Calculated properties

We ran RPBE//PBE0-D3(BJ) on the gas-phase reaction Al(CH3CH(CH2)CH3)3 → AlH(CH3CH(CH2)CH3)2 + CH3C(CH2)CH3 (remark: the same calculation in ωB97M-V missed its lab check) and found that its ΔH_298K of reaction is 66.4 kJ mol⁻¹.
We ran HSE06 on r²SCAN+rVV10 geometries on layered hexagonal AlN co-doped with 12.5 cat% Mg and 12.5 cat% Ti, held flat (zero stress, one Al36Mg6Ti6N48 special quasirandom structure (SQS)) (remark: not checked against measurements) and found that its energy relative to the wurtzite-type (B4) structure is 98.2 meV per formula unit.
When a Ga atom (neighbours O at 1.84, 1.91, 1.97 and 2.01 Å; H at 1.71 Å; nearest metal Ga at 2.85 Å; 1.71 Å from the defect) at an O vacancy holding two H (charge +2; as one H on metal and a hydroxyl; the missing O was bonded to 3 Ga; nearest metals Ga at 1.8 Å, Ga at 1.9 Å, Ga at 2.4 Å, Ga at 3.1 Å and Ga at 3.5 Å) in non-crystalline Ga2O3 is calculated with r²SCAN ΔSCF (remark: not checked against measurements; a learned potential made the glass; without the cell's charged background, about 0.2 eV higher per unit of positive charge), the Ga 2p core-level binding energy shift relative to the Ga average in the defect-free film is 0.49 eV.
We ran ωB97M-V/SMD//B3LYP-D4 on Ge–H bond cleavage in the germanium cluster model GeH(GeH3)2-H by OH⁻ in aqueous solution (2 extra explicit H2O, [etchant] = 1 M, associative pathway) (remark: this method missed its lab check; rough, as its top isn't a saddle; ωB97M-V's barriers for Ge and SiGe are far above those from measured etch rates) and found that its Gibbs free energy barrier at 25 °C (largest rise from the reactants or any preceding minimum) is 111.4 kJ mol⁻¹, its log10 of the Eyring rate constant per bond (s⁻¹) at 25 °C and 1 M etchant is -6.7 and its log_10 of the second-order transition-state theory rate constant per bond in M⁻¹ s⁻¹ (25 °C, dilute limit) is -6.7.
We ran HSE06 on F at the Te position in rhombohedral GeTe (using elemental reference phases for the atomic chemical potentials) (remark: not checked against measurements) and found that its formation energy for E_F in the middle of the band gap is -1.55 eV, its preferred defect charge q with the electron chemical potential at mid-gap is 1 e, its defect formation energy at the valence band maximum (q = +1) is -1.91 eV and its defect formation energy at the valence band maximum (q = -1) is -0.80 eV.
When the gas-phase oxidative addition Ru(Me-amd)2(CO) + NH3 → RuH(Me-amd)2(NH2)(CO) (Me-amd: N,N'-dimethylacetamidinate) is calculated with PBE0-D3(BJ)//ωB97X-D3(BJ) (remark: the same calculation in ωB97M-V missed its lab check on transition metals' reaction enthalpies; a species has a lower, rearranged form), the 298 K reaction enthalpy is 61.6 kJ mol⁻¹.
We ran RPBE//rev-vdW-DF2 on atomic F adsorbed on Mo(110) precovered with 8.9 C per nm² (1.12 nm² cell) (remark: the same calculation in rev-vdW-DF2 missed its lab check on clean surfaces; the surface itself rearranges; the layer rearranges into a lower form than its reference; the layer has a lower arrangement that the search missed; may include a further rebuilding of the surface) and found that its adsorbate binding energy (negative = attractive) is -5.52 eV and its change in E_ads with respect to the pristine surface (positive = less strongly bound) is -0.90 eV.
When initially bare rutile TiO2(110), after adsorbing 2.6 HCl per nm² (1.15 nm² cell) is calculated with HSE06//r²SCAN+rVV10 (remark: sensitive to the slab's thickness), the vacuum-referenced VBM of the slab's upper half is -8.39 eV and the LUMO energy of the top half of the slab with respect to the vacuum level is -5.14 eV.
When the Li vacancy in cubic LiAl (No. 227) is calculated with r²SCAN + defect scattering theory (remark: not checked against measurements; may not be converged with the cell's size), the residual resistivity increase per at.% of defects, dilute limit is 4.73 μΩ cm per at.%.
We ran HSE06 on P at the B position in cubic BN (electrically neutral) (remark: from a small supercell, whose images affect the defect strongly) and found that its on-site force constant of P along the softest direction is 37.1 eV/Å², its middle eigenvalue of the on-site force-constant matrix of P is 55.7 eV/Å² and its on-site IFC of P (stiffest axis) is 59.6 eV/Å².
We ran transition-state theory on rev-vdW-DF2//r²SCAN+rVV10 on tetrakis(dimethylamido)hafnium adsorbed on a full inhibitor layer of butyl(dimethylamino)dimethylsilane (bound by SiMe2(nBu)(NMe2) → SiC8H20N* + ½ H2; 1.3 per nm²), less one molecule per cell, on clean Cu(111) surface (A = 1.48 nm² per cell) (remark: not checked against measurements; with estimated vibrations) and found that its log10 of the rate coefficient for molecular desorption in s⁻¹ at 150 °C is 10.9.
We ran PBE0-D3(BJ)//ωB97X-D3(BJ) on gaseous ZrF(NMe2) (name: (dimethylamido)fluorozirconium) (remark: not checked against measurements; a ground state's spin is unsure) and found that its vertical ionization energy is 6.35 eV, its adiabatic ionization energy is 6.08 eV, its electron affinity at the fixed neutral geometry is 0.52 eV and its adiabatic electron affinity is 0.58 eV.
We ran transition-state theory on CCSD(T)//PBE0-D3(BJ) with Lindemann falloff on the gas-phase reaction Al(N(CH3)2)2(hfac) → Al(CH3NCH2)(hfac) + HN(CH3)2 (hfac: hexafluoroacetylacetonate) (remark: the same calculation in ωB97M-V missed its lab check on main-group rates; the saddle lies below the separated products) and found that its base-10 logarithm of the reaction rate constant in s⁻¹ at 300 °C in N2 at 100 Pa is -8.6.
We ran HSE06 on a complex of N at the O position and N at the O position in bixbyite In2O3 (charge +1, spin 1/2, about C2 symmetry, nucleus: O with 4 In at 2.12 to 2.27 Å, 3.28 Å from the atom with the most spin, mean of 2 alike) and found that its p-projected spin magnetization within the atom's PAW sphere is 0.013 electrons.
We ran optB88-vdW//rev-vdW-DF2 on CH2NHC* on the Ni-terminated δ-Ni2Si(100) surface (axes b < a < c) (remark: the same calculation in rev-vdW-DF2 missed its lab check) and found that its E_form (ref. CH4(g), NH3(g), H2(g)) is 3.35 eV.
We ran r²SCAN+rVV10 on pristine MgO(100) after adsorption of 8.5 HCl/nm² (surface area of 1.41 nm² per cell) (remark: a rebuilt layer, which a real surface needn't reach; from a provisional projection) and found that its initial mean ICOHP of intact O–Mg backbonds, surface O later bonded to 1 added H is -1.46 eV and its final-state average ICOHP of the unbroken back bonds to Mg of surface O atoms having 1 added H neighbours is -1.20 eV.